Computed values

| crystal | space group | case | method | mean outward relaxation of the nearest neighbours around the defect [Å] | greatest distance moved by any host atom [Å] |
|---|---|---|---|---|---|
| Ga6As5Sb | P1 | neutral Sb-on-As antisite (site 3 of 5), 24-atom cell | DFT (r2SCAN) | 0.110 | 0.132 |
| AlScY$_{2}$O$_{6}$ | R3 | neutral point defect Sc$_{Y}$ (site 2 of 2), 40 atoms/cell | DFT (r2SCAN) | -0.090 | 0.159 |